Within GW (G₀W₀@r2SCAN), ZrSn3SSe7 (Cm, #8) is found to have a theoretical direct gap E_g,dir of 1.141 eV.
Within rVV10, C12H16NiO2S8 (P-1, #2) is found to have a theoretical direct gap E_g,dir of 0.565 eV.
Si2PN3 (P21, #4) was studied in DD-RSH-CAM, where its theoretical direct gap E_g,dir equals 3.638 eV and its median optical transition energy equals 7.803 eV.
C16H28N2O2Zn (C2, #5) was studied in BEEF-vdW (remark: doubtful: the cell isn't fully relaxed), where its theoretical direct gap E_g,dir equals 2.868 eV.
Within r2SCANh, Ca3Al3Si2TaO14 (P321, #150) is found to have a theoretical direct gap E_g,dir of 6.271 eV.
Hg2BeTe2Se (Cm, #8) was studied in HSE12, where its theoretical direct gap E_g,dir equals 0.832 eV.
Within GW (G₀W₀@PBEsol), SnHf4S7Se3 (P3m1, #156) is found to have a theoretical direct gap E_g,dir of 2.030 eV.
Pb2TiBaO6 (P4mm, #99) was studied in SOGGA11-X, where its theoretical direct gap E_g,dir equals 4.338 eV.
Within GW (G₀W₀@r2SCAN), gahnite (Al2ZnO4) (+2.4% biaxial strain in the (111) plane) is found to have a theoretical direct gap E_g,dir of 6.304 eV.
Within HSE06@PBE, a sheet of InTe (on the lattice of InSe) is found to have a theoretical direct gap E_g,dir of 2.528 eV.
Ga2ScBN4 (R3m, #160) (on the lattice of ScAl2BN4) was studied in PBEsol, where its theoretical direct gap E_g,dir equals 2.551 eV.
Within HSE06, Cd4MgS3Te2 (R3m, #160) (+3% uniaxial strain along [0001], other dimensions held) is found to have a theoretical direct gap E_g,dir of 0.850 eV, an elastic strain energy of 6.014 meV/atom and a uniaxial tensile stress (negative in compression) of 2.424 GPa.